Computed values

With PBE0-D3(BJ)/SMD//B3LYP-D4, we obtain for the breaking of the Si-N bond in a cluster model of SiCN, SiF₃-NHSi(CH₃)₃, by HF with H₃O⁺ participation in the aqueous phase (3 further explicit waters, etchant at 1 mol/L, its parts already together, associative path) (remark: this method missed its lab check; the change with temperature is unreliable; another path, with a much lower barrier, may be taken instead; ωB97M-V's Si-N barriers are far below those from measured etch rates) a log10 of the Eyring rate per bond in s⁻¹ (80 °C, 1 mol/L of preassociated etchant) of 3.5. Calculations on the aqueous oxidation of the Si-Si bond of SiH(OSiH3)2-SiH3 (a cluster model of silicon's native oxide) by H2SO5 (3 further explicit waters, etchant at 1 mol/L, its parts already together, one-step oxidation) with LC-ωPBE-D3(BJ)/SMD//B3LYP-D4 (remark: this method missed its lab check; the change with temperature is unreliable) yield a log10 of the Eyring rate per bond in s⁻¹ (80 °C, 1 mol/L of preassociated etchant) of -3.0 and a log10 of the Eyring rate per bond in s⁻¹ (130 °C, 1 mol/L of preassociated etchant) of -2.2. With LC-ωPBE-D3(BJ)/SMD//B3LYP-D4, we obtain for the aqueous-phase reaction of OH⁻ with SiH₂(SiH₃)-SiH₃ (Si cluster model) that breaks the Si-Si bond (4 further explicit waters, etchant at 1 mol/L, associative path) (remark: this method missed its lab check; the change with temperature is unreliable) a log10 of the Eyring rate per bond in s⁻¹ (80 °C, 1 mol/L of etchant) of 1.1. Calculations on the aqueous cleavage of the Ge-O bond of Ge(OH)3-OGe(OH)3 (a cluster model of GeO2) by HF (4 further explicit waters, etchant at 1 mol/L, associative path) with ωB97M-V/C-PCM//B3LYP-D4 (remark: this method missed its lab check; the change with temperature is unreliable) yield a log10 of the Eyring rate per bond in s⁻¹ (80 °C, 1 mol/L of etchant) of 3.5. Calculations on Al-P bond breaking by acid hydrolysis (H₃O⁺, aqueous) in the Al(OH)₂(H₂O)-PH₂ cluster model of AlP (3 further explicit waters, etchant at 1 mol/L, hydrolysis) with r2SCAN-D4/SMD//B3LYP-D4 (remark: this method missed its lab check; the change with temperature is unreliable; the metal has fewer neighbors than in many solids, so may react far more easily than its film; the metal may hold too few waters; ωB97M-V's barriers on metals are below measured ones) yield a log10 of the Eyring rate per bond in s⁻¹ (80 °C, 1 mol/L of etchant) of 8.6 and a log10 of the Eyring rate per bond in s⁻¹ (160 °C, 1 mol/L of etchant) of 8.2. With r2SCAN-D4/SMD//B3LYP-D4, we obtain for the aqueous cleavage of the Ti-N bond of TiF3-NHTi(OH)3 (a cluster model of the oxidised surface of a nitride of Ti) by F⁻ (3 further explicit waters, etchant at 1 mol/L, a path on which the metal first binds the new group) (remark: this method missed its lab check; the change with temperature is unreliable; the metal has fewer neighbors than in many solids, so may react far more easily than its film; the metal may hold too few waters; ωB97M-V's barriers on metals are below measured ones; forms with a further bridge, which can be much lower, were left out) a log10 of the Eyring rate per bond in s⁻¹ (80 °C, 1 mol/L of etchant) of 9.2. With LC-ωPBE-D3(BJ)/SMD//B3LYP-D4, we obtain for the aqueous cleavage of the Si-Si bond of SiH-Si at a corner of a ten-atom silicon cage capped with H, as on a (111) face (a cluster model of silicon), by HF₂⁻ with NH₄⁺ (3 further explicit waters, etchant at 1 mol/L, its parts already together, associative path) (remark: this method missed its lab check; the change with temperature is unreliable; rough, as its top isn't a saddle) a log10 of the Eyring rate per bond in s⁻¹ (80 °C, 1 mol/L of preassociated etchant) of -9.4. Calculations on the aqueous-phase attack of H2O on the oxide of SiGe (modeled by the Ge(OH)₃-OSiH₃ cluster) with rupture of the Ge–O bond (1 further explicit water, in pure water, associative path) with DLPNO-CCSD(T)/CBS//B3LYP-D4 plus ωB97M-V/SMD solvation (remark: this method missed its lab check; the change with temperature is unreliable) yield a log10 of the Eyring rate per bond in s⁻¹ (80 °C, in pure water) of -3.1 and a log10 of the Eyring rate per bond in s⁻¹ (160 °C, in pure water) of -1.8. With ωB97M-V/C-PCM//B3LYP-D4, we obtain for the aqueous cleavage of the Si-Ge bond of Si(OH)2-Ge on an edge of a ten-atom cage cut from silicon and capped with H, as on a (100) face, with Si elsewhere (a cluster model of SiGe) by HF2⁻ (3 further explicit waters, etchant at 1 mol/L, associative path) (remark: this method missed its lab check; the change with temperature is unreliable; ωB97M-V's barriers for Ge and SiGe are far above those from measured etch rates) a log10 of the Eyring rate per bond in s⁻¹ (80 °C, 1 mol/L of etchant) of 5.2. With ωB97M-V/C-PCM//B3LYP-D4, we obtain for the aqueous cleavage of the Ge-O bond of Ge(OH)3-OGe(OH)3 (a cluster model of GeO2) by oxalic acid (3 further explicit waters, etchant at 1 mol/L, associative path) (remark: this method missed its lab check; the change with temperature is unreliable) a log10 of the Eyring rate per bond in s⁻¹ (80 °C, 1 mol/L of etchant) of 0.5. Calculations on the aqueous oxidation of the Ge-Ge bond of GeH2(GeH3)-GeH3 (a cluster model of germanium) by H2O2 with HF (3 further explicit waters, etchant at 1 mol/L, its parts already together, one-step oxidation) with ωB97M-V/SMD//B3LYP-D4 (remark: this method missed its lab check; B3LYP-D4 and ωB97M-V disagree, so the saddle may be misplaced; probably too high, as this functional overestimates saddles with a long O-O bond; ωB97M-V's barriers for Ge and SiGe are far above those from measured etch rates) yield a log10 of the Eyring rate per bond in s⁻¹ (25 °C, 1 mol/L of preassociated etchant) of -16.2. Calculations on the aqueous cleavage of the Si-O bond of Si(OH)2F-OSiH3 (a cluster model of SiO2) by F⁻ (4 further explicit waters, etchant at 1 mol/L, associative path) with ωB97M-V/C-PCM//B3LYP-D4 (remark: this method missed its lab check; the change with temperature is unreliable) yield a log10 of the Eyring rate per bond in s⁻¹ (80 °C, 1 mol/L of etchant) of 3.6. With ωB97M-V/C-PCM//B3LYP-D4, we obtain for Si–N bond cleavage in the silicon nitride cluster model Si(NHSiH₃)₂(NH₂)-NHSiH₃ by F⁻ with NH₄⁺ in aqueous solution (3 further explicit waters, etchant at 1 mol/L, its parts already together, associative path) (remark: this method missed its lab check; the change with temperature is unreliable; probably overstates the barrier, as another protonated group would leave first; ωB97M-V's Si-N barriers are far below those from measured etch rates) a log10 of the Eyring rate per bond in s⁻¹ (80 °C, 1 mol/L of preassociated etchant) of 3.1. Calculations on NH₃-promoted hydrolytic Ge-H bond rupture in the GeH(SiH₃)₂-H cluster of SiGe in water (3 further explicit waters, etchant at 1 mol/L, direct path with no adduct) with LC-ωPBE-D3(BJ)/SMD//B3LYP-D4 (remark: this method missed its lab check; the change with temperature is unreliable; ωB97M-V's barriers for Ge and SiGe are far above those from measured etch rates) yield a log10 of the Eyring rate per bond in s⁻¹ (80 °C, 1 mol/L of etchant) of -10.0. Calculations on hydrolytic cleavage of the titanium–oxygen bond of the TiO₂ model compound Ti(OH)F₂-OTi(OH)₃ by H2O in an aqueous medium (3 further explicit waters, in pure water, hydrolysis) with r2SCAN-D4/SMD//B3LYP-D4 (remark: this method missed its lab check; the change with temperature is unreliable; the metal has fewer neighbors than in many solids, so may react far more easily than its film; the metal may hold too few waters; ωB97M-V's barriers on metals are below measured ones; forms with a further bridge, which can be much lower, were left out) yield a log10 of the Eyring rate per bond in s⁻¹ (80 °C, in pure water) of 6.2 and a log10 of the Eyring rate per bond in s⁻¹ (160 °C, in pure water) of 7.2. With PBE0-D3(BJ)/SMD//B3LYP-D4, we obtain for NH₃-facilitated water attack on cluster-modeled SnO₂ (Sn(OH)₃-OSn(OH)₃) with Sn-O bond rupture in an aqueous medium (3 further explicit waters, etchant at 1 mol/L, hydrolysis) (remark: this method missed its lab check; the change with temperature is unreliable; the metal has fewer neighbors than in many solids, so may react far more easily than its film; the metal may hold too few waters; ωB97M-V's barriers on metals are below measured ones; forms with a further bridge, which can be much lower, were left out) a log10 of the Eyring rate per bond in s⁻¹ (80 °C, 1 mol/L of etchant) of 6.2. Calculations on aqueous Si-Ge scission with NH₂O⁻ as the etching species (SiH₃-GeH₃ cluster for SiGe) (3 further explicit waters, etchant at 1 mol/L, associative path) with PBE0-D3(BJ)/SMD//B3LYP-D4 (remark: this method missed its lab check; the change with temperature is unreliable; ωB97M-V's barriers for Ge and SiGe are far above those from measured etch rates) yield a log10 of the Eyring rate per bond in s⁻¹ (80 °C, 1 mol/L of etchant) of 4.0. With PBE0-D3(BJ)/SMD//B3LYP-D4, we obtain for the aqueous cleavage of the Si-Ge bond of Si(OH)-Ge at a corner of a ten-atom cage cut from silicon and capped with H, as on a (111) face, with Si elsewhere (a cluster model of SiGe) by water (3 further explicit waters, in pure water, direct path with no adduct) (remark: this method missed its lab check; the change with temperature is unreliable; ωB97M-V's barriers for Ge and SiGe are far above those from measured etch rates) a log10 of the Eyring rate per bond in s⁻¹ (80 °C, in pure water) of 0.1 and a log10 of the Eyring rate per bond in s⁻¹ (160 °C, in pure water) of 0.9. Calculations on H₃PO₄-facilitated water attack on cluster-modeled SiGe (SiH₃-GeH₃) with Si-Ge bond rupture in an aqueous medium (3 further explicit waters, etchant at 1 mol/L, direct path with no adduct) with r2SCAN-D4/SMD//B3LYP-D4 (remark: this method missed its lab check; the change with temperature is unreliable; ωB97M-V's barriers for Ge and SiGe are far above those from measured etch rates) yield a log10 of the Eyring rate per bond in s⁻¹ (80 °C, 1 mol/L of etchant) of -5.7 and a log10 of the Eyring rate per bond in s⁻¹ (160 °C, 1 mol/L of etchant) of -4.0. Calculations on the cleavage by two HF of the Si–N bond of Si(OSiH₃)(NH₂)₂–NHSiH₃, a silicon oxynitride cluster, in aqueous medium (3 further explicit waters, etchant at 1 mol/L, its parts already together, associative path) with ωB97M-V/C-PCM//B3LYP-D4 (remark: this method missed its lab check; the change with temperature is unreliable; probably overstates the barrier, as another protonated group would leave first; another path, with a much lower barrier, may be taken instead; ωB97M-V's Si-N barriers are far below those from measured etch rates) yield a log10 of the Eyring rate per bond in s⁻¹ (80 °C, 1 mol/L of preassociated etchant) of 8.8. With PBE0-D3(BJ)/SMD//B3LYP-D4, we obtain for aqueous In-As scission with OH⁻ as the etching species (In(OH)₂(H₂O)-AsH₂ cluster for InAs) (1 further explicit water, etchant at 1 mol/L, hydrolysis) (remark: this method missed its lab check; the change with temperature is unreliable; the metal has fewer neighbors than in many solids, so may react far more easily than its film; the metal may hold too few waters; with so few waters the barrier may be far off; ωB97M-V's barriers on metals are below measured ones) a log10 of the Eyring rate per bond in s⁻¹ (80 °C, 1 mol/L of etchant) of -3.8. Calculations on the aqueous oxidation of the Ga-P bond of Ga(OH)2(H2O)-PH2 (a cluster model of GaP) by H2O2 with H3O⁺ (3 further explicit waters, etchant at 1 mol/L, its parts already together, multistep oxidation) with LC-ωPBE-D3(BJ)/SMD//B3LYP-D4 (remark: this method missed its lab check; the metal has fewer neighbors than in many solids, so may react far more easily than its film; the metal may hold too few waters; ωB97M-V's barriers on metals are below measured ones) yield a log10 of the Eyring rate per bond in s⁻¹ (25 °C, 1 mol/L of preassociated etchant) of -7.7. With PBE0-D3(BJ)/SMD//B3LYP-D4, we obtain for the breaking of the In-O bond in a cluster model of In₂O₃, In(OH)₂(H₂O)-OIn(OH)₂(H₂O), by HF with H₃O⁺ participation in the aqueous phase (3 further explicit waters, etchant at 1 mol/L, its parts already together, a path on which the metal first binds the new group) (remark: this method missed its lab check; the change with temperature is unreliable; a structure keeps a stray imaginary mode; the metal has fewer neighbors than in many solids, so may react far more easily than its film; the metal may hold too few waters; ωB97M-V's barriers on metals are below measured ones; forms with a further bridge, which can be much lower, were left out) a log10 of the Eyring rate per bond in s⁻¹ (80 °C, 1 mol/L of preassociated etchant) of 6.9. With PBE0-D3(BJ)/SMD//B3LYP-D4, we obtain for the aqueous cleavage of the Si-H bond of Si-H on the dimer of a nine-atom cage cut from Si(100) and capped with H (a cluster model of silicon) by F⁻ with NH4⁺ (3 further explicit waters, etchant at 1 mol/L, its parts already together, associative path) (remark: this method missed its lab check; the change with temperature is unreliable) a log10 of the Eyring rate per bond in s⁻¹ (80 °C, 1 mol/L of preassociated etchant) of -5.6. With LC-ωPBE-D3(BJ)/SMD//B3LYP-D4, we obtain for aq. H₂O₂ oxidation of Cd(OH)(H₂O)₂-SeH (Cd-Se bond, CdSe cluster model) (3 further explicit waters, etchant at 1 mol/L, multistep oxidation) (remark: this method missed its lab check; the change with temperature is unreliable; the metal has fewer neighbors than in many solids, so may react far more easily than its film; the metal may hold too few waters; ωB97M-V's barriers on metals are below measured ones) a log10 of the Eyring rate per bond in s⁻¹ (80 °C, 1 mol/L of etchant) of -9.2. With r2SCAN-D4/SMD//B3LYP-D4, we obtain for the GeH₂(GeH₃)-GeH₃ + H₂O₂ reaction in water (Ge–Ge bond oxidation, Ge cluster model) (4 further explicit waters, etchant at 1 mol/L, one-step oxidation) (remark: this method missed its lab check; the change with temperature is unreliable; another saddle is lower in this method; ωB97M-V's barriers for Ge and SiGe are far above those from measured etch rates) a log10 of the Eyring rate per bond in s⁻¹ (80 °C, 1 mol/L of etchant) of -7.8. Calculations on the aqueous cleavage of the Si-N bond of SiF2-NH in the ring SiF2NH(SiH2NH) (a cluster model of silicon nitride) by OH⁻ (3 further explicit waters, etchant at 1 mol/L, associative path) with PBE0-D3(BJ)/SMD//B3LYP-D4 (remark: this method missed its lab check; the change with temperature is unreliable; ωB97M-V's Si-N barriers are far below those from measured etch rates) yield a log10 of the Eyring rate per bond in s⁻¹ (80 °C, 1 mol/L of etchant) of 5.6. With r2SCAN-D4/SMD//B3LYP-D4, we obtain for the reaction in which OH⁻, accompanied by N(CH₃)₄⁺, splits the Si–N bond of the silicon nitride model fragment Si(NH₂)₂(OH)-N(SiH₃)₂ in an aqueous medium (3 further explicit waters, etchant at 1 mol/L, its parts already together, associative path) (remark: this method missed its lab check; the change with temperature is unreliable; ωB97M-V's Si-N barriers are far below those from measured etch rates) a log10 of the Eyring rate per bond in s⁻¹ (80 °C, 1 mol/L of preassociated etchant) of 3.6. With ωB97M-V/C-PCM//B3LYP-D4, we obtain for the SiON wet-etch step in which H₂F₃⁻ cleaves the Si-N bond of the model cluster Si(OSiH₃)₃-NHSiH₃ in water (3 further explicit waters, etchant at 1 mol/L, associative path) (remark: this method missed its lab check; the change with temperature is unreliable; ωB97M-V's Si-N barriers are far below those from measured etch rates) a log10 of the Eyring rate per bond in s⁻¹ (80 °C, 1 mol/L of etchant) of 1.6. Calculations on the reaction of HF with Zn(OH)(H₂O)₂–TeH (model compound for ZnTe) that cleaves the Zn–Te linkage in aqueous solution (3 further explicit waters, etchant at 1 mol/L, a path on which the metal first binds the new group) with PBE0-D3(BJ)/SMD//B3LYP-D4 (remark: this method missed its lab check; the change with temperature is unreliable; a structure keeps a stray imaginary mode; the metal has fewer neighbors than in many solids, so may react far more easily than its film; the metal may hold too few waters; ωB97M-V's barriers on metals are below measured ones) yield a log10 of the Eyring rate per bond in s⁻¹ (80 °C, 1 mol/L of etchant) of 4.7. With PBE0-D3(BJ)/SMD//B3LYP-D4, we obtain for the aqueous cleavage of the Si-Si bond of SiHF2-SiH3 (a cluster model of silicon) by water (helped by NH3) (3 further explicit waters, etchant at 1 mol/L, associative path) (remark: this method missed its lab check; the change with temperature is unreliable) a log10 of the Eyring rate per bond in s⁻¹ (80 °C, 1 mol/L of etchant) of 5.0. With r2SCAN-D4/SMD//B3LYP-D4, we obtain for Si-O bond breaking by acid hydrolysis (H₃O⁺, aqueous) in the SiF₃-OSi(OH)₃ cluster model of SiO₂ (no further explicit waters, etchant at 1 mol/L, associative path) (remark: this method missed its lab check; the change with temperature is unreliable; with so few waters the barrier may be far off) a log10 of the Eyring rate per bond in s⁻¹ (80 °C, 1 mol/L of etchant) of -4.3 and a log10 of the Eyring rate per bond in s⁻¹ (160 °C, 1 mol/L of etchant) of -2.2.